Simulation summary

When the reaction TiCl4 → TiCl3* + Cl* (dissociative adsorption) on bare Al(111) facet (1.10 nm² cell) is calculated with r2SCAN+rVV10 (remark: a structure isn't fully relaxed), the TS bond length of the Ti–Cl bond that is cleaved is 3.26 angstrom and the lower bound on the imaginary mode frequency at the first-order saddle point is 57 cm-1.